r2SCAN meta-GGA run on Ga3PSb2 (space group P3m1, trigonal) finished: mean density of states in a window of roughly ±0.4 eV centred on EF = 0.044 states/eV per atom
HSE06 hybrid DFT run on AlC2N2Nb3 (space group P3m1, trigonal), neutral Nb-site vacancy (next to 4 C), 32-atom cell, from the pure elements (remark: doubtful: it includes the strain energy of another functional's geometry) finished: E_form = 3.61 eV
SOGGA run on IrLaNi2 (space group R3m, rhombohedral), substitutional Mn on the Ir site, 1 in 8 finished: mean density of states in a window of roughly ±0.4 eV centred on EF = 0.894 states/eV per atom, spin polarization near the Fermi level = -0.93 %, net μ_spin per cell = 2.877 μB, max. atomic spin moment ms = 2.985 μB
DFT-LDA run on HfMoO4 (space group Cmmm, orthorhombic), neutral Hf-site vacancy, 24-atom cell finished: mean density of states in a window of roughly ±0.4 eV centred on EF = 0.450 states/eV per atom, spin polarization near the Fermi level = 17.31 %, net μ_spin per cell = 1.603 μB, max. atomic spin moment ms = 0.698 μB
AM05 run on Bi2CaO6Ru (space group R3, rhombohedral), neutral F at an interstitial site, 30-atom cell (remark: doubtful: the smearing may have much effect on the result) finished: mean density of states in a window of roughly ±0.4 eV centred on EF = 0.354 states/eV per atom, spin polarization near the Fermi level = -31.81 %, net μ_spin per cell = 6.329 μB, max. atomic spin moment ms = 1.423 μB
r2SCAN meta-GGA run on CaTl2HgF6 (space group P1), neutral Tl vacancy (6-fold site), 30-atom cell finished: net μ_spin per cell = 1 μB, max. atomic spin moment ms = 0.362 μB
mBEEF run on HfScZr2 (space group P4/mmm, tetragonal), substitutional Y on the Hf site, 1 in 8 finished: mean density of states in a window of roughly ±0.4 eV centred on EF = 1.375 states/eV per atom
DFT (PBEsol) run on FeLa2LiO6 (space group R-3, rhombohedral), substitutional Au on the Fe site, 1 in 4 (remark: not the ground state) finished: energy of substitution = 4.62 eV